Simulation summary

Eu2PtCuAl4 (Amm2) | HSEsol | net magnetic moment μ 1.82 μ_B/atom
Fe5BGe2 (I4/mcm), +3% biaxial strain in the (100) plane | DFT-r2SCAN | net magnetic moment μ 1.44 μ_B/atom
Nb2Co2In (P4/mbm), -1.5% uniaxial strain along [100] | DFT-r2SCAN | density of states within about 0.2 eV of the Fermi energy 0.687 states/eV per atom | energy relative to the unstrained structure 2.061 meV per atom | stress along the uniaxial loading direction (positive for tension) -2.737 GPa
TlMoO4 (#65) | DFT-PBEsol | E_f -1.41 eV atom⁻¹